First-principles data

Compound & Symmetry & Functional & Result \\
\hline
HfCdRbF$_7$ & Cmcm & r²SCAN & mean Bader atomic volume of rubidium 26.7 Å3; mean Bader atomic volume of cadmium 13.7 Å3; mean Bader atomic volume of hafnium 9.4 Å3; mean Bader atomic volume of fluorine 15.3 Å3 \\
ScHfPd3 & C2/m & r²SCAN & mean Bader atomic volume of scandium 10.7 Å3; mean Bader atomic volume of hafnium 13.6 Å3; mean Bader atomic volume of palladium 20.5 Å3 \\
Co$_2$Ta$_3$Hf & Fmm2 & r²SCAN & mean Bader atomic volume of hafnium 14.1 Å3; mean Bader atomic volume of tantalum 16.9 Å3; mean Bader atomic volume of cobalt 14.9 Å3 \\
C14H6N4O7 & P21 & r2SCAN+rVV10 & mean Bader atomic volume of carbon 9.4 Å3; mean Bader atomic volume of hydrogen 6.0 Å3; mean Bader atomic volume of oxygen 15.7 Å3; mean Bader atomic volume of nitrogen 10.8 Å3 \\